Crystal  Space group  Case  Method  Remark  Surface energy [J/m²]
(0 0 1) Au2Cu surface  I4/mmm  5.7 Å thick film  HSEsol+SOC  doubtful: it includes the strain energy of another functional's geometry  1.03
HfTaC2  P4/nmm  (001) surface, 9.0 Å film  HSE03  doubtful: it includes the strain energy of another functional's geometry  1.78